LAK ΔSCF on r2SCAN geometries gives an In atom (with a share of the trapped electrons; neighbours O at 2.16, 2.17 and 2.19 Å; H at 1.91 Å; nearest metal In at 2.91 Å; 1.56 Å from the defect) at an O vacancy with one H 2.5 Å away (charge -1; as H on metal; the missing O was bonded to 4 In; the metals nearest to the vacant site are In at 1.6 Å, In at 1.9 Å, In at 2.4 Å, In at 2.6 Å and Zn at 3.6 Å) in amorphous oxide of In and Zn in the atomic ratio 2:1 (remark: not checked against measurements; a learned potential made the glass; it may ionize in a larger cell; metals trap two of the electrons, and in HSE06 such forms are almost never as stable as charge +1; without the cell's charged background, about 0.2 eV higher per unit of positive charge) a core-level In 3d binding-energy shift (relative to its element's mean in the defect-free film) of -0.46 eV.

LAK ΔSCF on r2SCAN geometries gives a Zn atom (neighbours O at 1.92, 1.97, 1.97 and 2.04 Å; nearest metal Zn at 2.67 Å; 3.81 Å from the defect) at interstitial H (charge +1; as a hydroxyl; nearest metals Ga at 2.4 Å, In at 2.6 Å, Zn at 2.9 Å, In at 3.1 Å and In at 3.2 Å) in In-Ga-Zn oxide (amorphous, 5:1:6 metal atomic ratio) (remark: not checked against measurements; a learned potential made the glass; without the cell's charged background, about 0.2 eV higher per unit of positive charge) a core-level Zn 2p binding-energy shift (relative to its element's mean in the defect-free film) of 0.06 eV.

DFT-r2SCAN predicts that Fd-3m Ge_(1−x)Se_x with x = 0.781% (3.4×10²⁰ substitutional Se atoms per cm³) (neutral dopants in a periodic supercell, undoped r2SCAN lattice parameters) (remark: not checked against measurements) has a calculated change in the band gap from the dopants' lattice strain alone of -0.016 eV.

HSE06 on r2SCAN+rVV10 geometries gives Sr-Ge co-doped wurtzite GaN with 16.7% Sr and 16.7% Ge on the cation sites (zero stress, single Ga$_{32}$Sr$_{8}$Ge$_{8}$N$_{48}$ SQS, homogeneous polarization switching via the nonpolar h-BN-like phase) a calculated band gap (at the transition state) of 1.63 eV.

rev-vdW-DF2 predicts that CH$_{3}$C(O)CHCCH$_{2}$ on IrSi(011) (axes b < a < c), Si termination, precovered with 15.3 Si per nm² (supercell area of 1.57 nm²) (remark: this method missed its lab check on clean surfaces; the surface itself rearranges; the layer is metastable) has an adsorption energy (negative if bound) of -3.26 eV and a change in adsorption energy from the clean surface (positive if weaker) of -0.32 eV.

DFT-PBEsol gives interstitial Mn in cubic BAs [F-43m] (in the lowest form on its migration path) (remark: not checked against measurements) a relaxation volume (charge +1, Fermi level at the valence band top) of 11.2 Å³ and a relaxation volume (charge +1, Fermi level at the conduction band bottom) of 10.1 Å³.

DFT-HSE06 gives a Ga–vacancy defect pair ($\mathrm{Ga_{Al}}$–$\mathrm{V_{N}}$) in wurtzite aluminum nitride (charge 0, spin 1/2, about C1 symmetry, nucleus: Al with 3 N at 1.87 to 1.90 Å, 3.13 Å from the atom with the most spin) (remark: the isotropic part lacks core polarization) an isotropic ²⁷Al hyperfine coupling a of 132 MHz and an axial ²⁷Al hyperfine coupling b (A∥ = a + 2b) of 12.1 MHz.

ωB97M-V//ωB97X-D3(BJ) predicts that the reactant complex of the gas-phase oxidative addition RuH2(PF3)3 + SiH2Cl2 → RuH3(SiHCl2)(PF3)3 (singlet) (remark: not checked against measurements) has an enthalpy at 298 K relative to the separated reactants of -76.3 kJ/mol.

r2SCAN+rVV10 predicts that a Pca2_1 Hf$_{0.5}$Zr$_{0.5}$O$_{2}$ (101) slab in vacuum (8 cation layers) (polarized along c, alternating planes of hafnium and zirconium, 1 oxygen per 37 Å² of each face exchanged for 2 chlorine apiece) (remark: not checked against measurements; it may have no barrier to the lower form; only metastable) has a vacuum level at the polarization's positive face minus that at its negative face of -1.80 eV.

HSE06 on r2SCAN geometries gives an O atom (bonded to 1 In and 2 Ga; 3.96 Å from the defect) at interstitial H (charge +1; as a hydroxyl; nearest metals Zn at 2.3 Å, In at 2.4 Å, In at 2.6 Å, In at 2.7 Å and In at 3.5 Å) in In-Ga-Zn oxide (amorphous, 3:2:1 metal atomic ratio) (remark: such values missed their lab check; a learned potential made the glass) a quadrupole coupling C_Q of ¹⁷O of 5.50 MHz.

PBEsol on HSE06 geometries gives a Bi atom occupying a Si lattice site ($\mathrm{Bi_{Si}}$) in sinoite (disilicon dinitride oxide) (charge 0, spin 1/2, about C1 symmetry, nucleus: O with 1 Si at 1.63 Å and 1 Bi at 2.10 Å, with the most spin) (remark: the sign means little, as η is near 1) a quadrupole coupling eQVzz/h of ¹⁷O of 3.93 MHz.

r2SCAN-D4/SMD//B3LYP-D4 with no outer waters gives the aqueous conversion of [Fe(CH2N5)2(H2O)4] (octahedral, quintet, ligand bound by 2 ring N) to [Fe(CH2N5)(CH3N5)(OH)(H2O)3] (octahedral, quintet, ligand bound by 2 ring N, protonated at ring N) (balanced by liquid water; ligand, in any protonation state: 5-aminotetrazolate) (remark: not checked against measurements) a standard Gibbs energy change at 25 °C of 12.3 kJ/mol.

DFT-r2SCAN gives an O atom (bonded to 2 In and 2 Zn; 3.24 Å from the defect) at an O vacancy (charge 0; the missing O was bonded to 1 In and 2 Zn; nearest metals Zn at 1.6 Å, Zn at 1.6 Å, In at 2.1 Å, Zn at 2.8 Å and In at 3.0 Å) in amorphous In-Ga-Zn oxide (In:Ga:Zn = 1:1:2) (remark: not checked against measurements; a learned potential made the glass; with the core hole its sign may differ) an initial-state O 1s binding-energy shift (relative to its element's mean in the defect-free film) of 0.01 eV and an initial-state O 1s binding-energy shift (relative to the same atom without the defect) of 0.01 eV.

DFT-r2SCAN gives an O atom (bonded to 5 Zn; to 4 Zn without the defect; 3.49 Å from the defect) at an O vacancy (charge +2; the missing O was bonded to 4 Zn; nearest metals Zn at 2.0 Å, Zn at 2.1 Å, Zn at 2.3 Å, Zn at 2.5 Å and Zn at 3.3 Å) in amorphous oxide of In and Zn in the atomic ratio 1:5 (remark: not checked against measurements; a learned potential made the glass; includes a lasting rearrangement of the glass; without the cell's charged background, about 0.2 eV higher per unit of positive charge; with the core hole its sign may differ) an initial-state O 1s binding-energy shift (relative to its element's mean in the defect-free film) of 0.36 eV and an initial-state O 1s binding-energy shift (relative to the same atom without the defect) of 0.09 eV.

DFT-r2SCAN predicts that an O atom (bonded to 3 In; 3.60 Å from the defect) at an O vacancy (charge +2; the missing O was bonded to 4 In; nearest metals In at 2.3 Å, In at 2.5 Å, In at 2.5 Å, In at 2.7 Å and In at 3.7 Å) in In$_{2}$O$_{3}$ in the amorphous phase (remark: not checked against measurements; a learned potential made the glass; without the cell's charged background, about 0.2 eV higher per unit of positive charge; with the core hole its sign may differ) has an initial-state O 1s binding-energy shift (relative to its element's mean in the defect-free film) of -0.23 eV and an initial-state O 1s binding-energy shift (relative to the same atom without the defect) of -0.14 eV.

HSE06 ΔSCF gives an O atom (bonded to 3 Al at 1.76 to 1.86 Å; 3.3 Å from the defect's centre; 1.7 Å into the amorphous Al2O3 from the interface) at a Ga dangling bond (backed by three As) with added F (charge 0; 0.6 Å into the In0.5Ga0.5As from the interface) in a stack of Al$_{2}$O$_{3}$/In$_{0.5}$Ga$_{0.5}$As(110) interface (remark: atoms' shifts narrowly missed their lab check; one small model of the interface; the alloy is an ordered stand-in) a core-level O 1s binding-energy shift (relative to the same atom without the defect) of -0.39 eV.